{"formula": "TaW₂Ga₄", "sg": "C2/m", "xc": "DFT-PBEsol", "near-Fermi-level density of states (DOS, window half-width ≈ 0.4 eV) [states/eV per atom]": 0.470}